Computed values

When gamma-Na2UF6 is calculated with PBEsol, the incompressibility is 47 GPa.
We ran r2SCAN on cubic IrCo2 in Fd-3m and found that its V/N is 12 Å^3/atom.
We ran HSE06+BSE on cubic Ne in Fm-3m and found that its spectral position of the lowest-energy bright exciton is 10.78 eV.
We ran OFR2 on NiAgIr3 in Cm (remark: doubtful: it includes the strain energy of another functional's geometry) and found that its ΔEf is 0.2 eV/atom.
When wurtz-stannite MgCu2SiSe4 (-0.5% [010] uniaxial strain) is calculated with r2SCAN, the me* is 0.17 m₀.
When tetragonal SrZn3Ga in I4mm is calculated with PET-OMAD-S (machine-learned potential), the lowest zone-centre optic mode frequency (negative when imaginary) is 67.83 cm⁻¹.
When trigonal TaSn3Se8 in P-3m1 (in the TaSn3S8 lattice) is calculated with HSE06+D3(BJ), the density of states within about 0.4 eV of the Fermi energy is 0.136 states/eV per atom.
We ran r2SCAN on orthorhombic CaYAu2Ga4 in Amm2 and found that its V/N is 19 Å^3/atom.